First-principles data

When Mg4HgS5 in R3m is calculated with revTPSS, the calculated smallest valence-to-conduction band gap at the same k-point is 1.445 eV.